Computed values

pristine Ag(111), C atom (in C2H5Zn; bonded to 3 H and C) of the adsorbed product of the step ZnEt2 → ZnEt* + Et*, θ = 0.87 nm⁻²
functional: r²SCAN on r²SCAN+rVV10 geometries
remark: the product may have lower forms; a charge-transfer final state, so the main line may lie higher
Bader charge on C in the core-hole state, including the charge of the hole: -1.09 e
gain in QTAIM electron population of the adsorbate due to the core hole (exaggerates the charge transfer): 0.56

ferroelectric o-phase (Pca21) Hf0.5Zr0.5O2 (001) layer between two grounded Mo (110) contacts, 8 cation planes thick, ordered alloy, bcc Mo strained to fit the film, abrupt single-domain model, polarization counted from cubic fluorite, with Ti in place of all the outermost cations at its top interface, polarized toward the top interface
functional: TASK on r²SCAN+rVV10 geometries
remark: not checked against measurements
Δ(E_CBM − EF) at the top interface relative to the stoichiometric termination: 0.80 eV

extra Rh atom in amorphous sp²-bonded BN, averaged over the lowest-energy site in each cell
functional: DFT (r2SCAN)
remark: not checked against measurements; the glass is a bond-switching model; the guest binds to a flaw of the glass in some cells
(1+/0) donor level above the valence band: 0.71 eV
(0/1−) acceptor level above the valence band: 1.47 eV

pristine Ru(0001), Cl atom (in Cl3Si; bonded to Si) of the adsorbed product of the step SiCl4 → SiCl3* + Cl*, θ = 0.99 nm⁻²
functional: r²SCAN ΔSCF on r²SCAN+rVV10 geometries
remark: not checked against measurements; the product may have lower forms
ΔBE(Cl 2p3/2) vs. Cl bonded to Si in SiCl4(g) (adsorbate-free surface work function Φ added): -2.51 eV
Cl 2p3/2 BE shift, initial-state part (adsorbate-free surface WF added, reference: Cl bonded to Si in gas-phase SiCl4): -0.27 eV
electronic relaxation part of the work-function-corrected chlorine 2p3/2 XPS shift vs. Cl attached to Si in SiCl4 vapour (Φ of the adsorbate-free surface added): -2.24 eV